DFT results

RPBE ΔSCF on r2SCAN+rVV10 geometries gives a surface Co atom (bonded to 9 Co, and to 2 C of the adsorbate; 0.2 Å above the adsorbate-free surface's top heavy atom; one of 2 alike) beside intact adsorbed RuCp2 on adsorbate-free Co(0001) (adsorbed at a surface density of 1.19 × 10¹⁴ per cm²) (remark: its lab check passed, but had no case like this; partly dissociated, with a bond stretched by over 18%; its calibration, in a metal, may not carry over; at best metastable, as a reacted form is lower; about the mean of a spin-split line) a Co 2p3/2 core-level binding energy relative to EF (calibrated against one experimental peak) of 778.15 eV.